Zr2PtGe(100) [P2_1/m, No. 11], slab thickness = 10.2 Å; r2SCAN meta-GGA; work function: 3.88 eV
Sr4Ag [I4/m, No. 87]; HSE06 hybrid DFT; calculated band gap: 0.00 eV